First-principles data

r2SCAN on r2SCAN+rVV10 geometries run on pristine Cu(100), surface Cu atom (bonded to 8 Cu; level with the surface's top heavy atom; one of 16 alike) finished: net Bader charge of the copper atom in the ground state = -0.02 e, net Bader charge of the core-ionized copper atom, core-hole charge included = 0.43 e